Simulation summary

* erbium oxysulfide (P$\bar{3}$m1), at 600 K: DFT (r2SCAN) frequency at which the normalised accumulated lattice thermal conductivity for 100 nm crystallites reaches 50% 87 cm-1, frequency at which the normalised accumulated lattice thermal conductivity for 100 nm crystallites reaches 90% 184 cm-1
* Cs2Se3 (Cmc21): r2SCAN and r2SCAN+rVV10 static dielectric constant 7.5
* 2H-molybdenum diselenide (P6$_3$/mmc): r2SCAN+SOC (remark: The undoped crystal's own electrons and holes change the coefficient by 10 μV/K or more up to 10¹⁸ per cm³ at 900 K, and the second set's often at heavier doping and lower temperature too. Those values hang on the gap, and on giving electrons and holes the same relaxation time. r2SCAN usually makes a gap too narrow. HSE06 gives these bands a gap of 1.37 eV) relaxation-time-normalized electrical conductivity of the undoped crystal at 600 K 0.00060 ×10¹⁸ per Ω m s, relaxation-time-normalized electrical conductivity of the undoped crystal at 900 K 0.028 ×10¹⁸ per Ω m s
* ordered LiNbSe$_{0.5}$S$_{1.5}$ (P3m1), at 600 K: DFT (r2SCAN) median v$_g$ of heat-carrying phonons along the direction of lowest κ 2.5 km/s, median lifetime of phonons carrying heat along the worst-conducting direction 7.2 ps
* Mg2SnGeP4 (I-4): hybrid DFT (HSE06) clamped-ion dielectric permittivity ε(∞) 7.90, index of refraction 2.81, optical birefringence 0.095, R (below E$_g$) 0.226, electronic polarisability 31.3 Å³ per formula unit
* Ga$_2$Se$_2$S (Cc), at 600 K: DFT (r2SCAN) κ$_{lat}$ 1.8 W m⁻¹ K⁻¹, phonon thermal conductivity of the isotopically pure crystal 1.8 W m⁻¹ K⁻¹, κ$_{lat}$ (grain size 100 nm) 1.2 W m⁻¹ K⁻¹, lattice heat diffusivity 1.1 mm²/s, ρc_v 1.67 MJ/(m³ K), heat-capacity-weighted mean anharmonic linewidth relative to frequency (%) 3.2
* Ba3GeO4 (Pmn21): DFT (r2SCAN) orientationally averaged clamped-ion permittivity 4.15
* yttrium(III) bromide (R$\bar{3}$), holes in the valence band: r2SCAN+SOC Seebeck coefficient S at T = 900 K and doping concentration 1e+18 cm⁻³ 728 uV/K, Seebeck coefficient S at T = 900 K and doping concentration 1e+19 cm⁻³ 530 uV/K, Seebeck coefficient S at T = 900 K and doping concentration 1e+20 cm⁻³ 334 uV/K, Seebeck coefficient S at T = 900 K and doping concentration 1e+21 cm⁻³ 154 uV/K
* Ca$_2$LaSbO$_6$ (P2$_1$/c), electrons as charge carriers: HSE06+SOC Seebeck coefficient S at T = 900 K and doping concentration 1e+18 cm⁻³ -678 uV/K, Seebeck coefficient S at T = 900 K and doping concentration 1e+19 cm⁻³ -480 uV/K, Seebeck coefficient S at T = 900 K and doping concentration 1e+20 cm⁻³ -293 uV/K, Seebeck coefficient S at T = 900 K and doping concentration 1e+21 cm⁻³ -141 uV/K
* InSiSe$_3$ (C2/m): r2SCAN+rVV10 and r2SCAN mean energy of the longitudinal polar phonons 18 meV
* MgPt$_5$P (P4/mmm): DFT (r2SCAN) phonon free energy F$_{ph}$(50 K) 30 meV/atom, phonon free energy F$_{ph}$(100 K) 25 meV/atom, phonon free energy F$_{ph}$(200 K) 5 meV/atom, phonon free energy F$_{ph}$(298 K) -27 meV/atom, phonon free energy F$_{ph}$(600 K) -166 meV/atom, phonon free energy F$_{ph}$(1000 K) -410 meV/atom
* melilite-type Sm$_2$Be$_2$GeO$_7$: DFT (r2SCAN) max. longitudinal piezo coefficient e 0.25 C m⁻², largest longitudinal piezoelectric charge coefficient 1.5 pC/N, max. shear d coefficient 2.7 pC/N, hydrostatic piezoelectric strain coefficient (magnitude) 0.0 pC/N, maximum longitudinal piezoelectric voltage coefficient 14.7 mV m/N, maximum thickness-mode electromechanical coupling coefficient k_t² 0.2 %
* AgCuGa2Te2Se2 (C2): r2SCAN+rVV10 and r2SCAN elastic stiffness constant C$_{11}$ 92.7 GPa, elastic stiffness constant C$_{12}$ 49.3 GPa, elastic stiffness constant C$_{13}$ 31.5 GPa, elastic stiffness constant C$_{22}$ 76.4 GPa, elastic stiffness constant C$_{23}$ 50.5 GPa, elastic stiffness constant C$_{33}$ 99.7 GPa
* ZnBeTe$_2$ (Pna2$_1$): r2SCAN+rVV10 and r2SCAN (remark: signs depend on the cell's orientation) piezoelectric stress constant (e$_{15}$) -0.02 C m⁻², piezoelectric stress constant (e$_{24}$) -0.02 C m⁻², piezoelectric stress constant (e$_{31}$) -0.04 C m⁻², piezoelectric stress constant (e$_{32}$) -0.04 C m⁻², piezoelectric stress constant (e$_{33}$) 0.19 C m⁻²
* V$_2$OF$_7$ (Cm): r2SCAN+U+rVV10 and HSE06 (remark: signs depend on the cell's orientation) piezoelectric stress constant (e$_{11}$) -0.33 C m⁻², piezoelectric stress constant (e$_{12}$) 0.02 C m⁻², piezoelectric stress constant (e$_{13}$) -0.33 C m⁻², piezoelectric stress constant (e$_{15}$) 0.46 C m⁻², piezoelectric stress constant (e$_{24}$) 0.02 C m⁻², piezoelectric stress constant (e$_{26}$) 0.01 C m⁻²
* Zr₂Pt₂AlBi (I4̄2d): DFT (r2SCAN) maximum phonon wavenumber 301 cm-1, first moment of the normalized phonon density of states 161 cm-1, Debye characteristic temperature from the first moment of the phonon spectrum 310 K, largest phonon DOS gap 43 cm-1, zero-point energy correction 30.0 meV/atom, specific heat capacity at constant volume c$_V$ (T = 298 K) 0.175 J/(g K)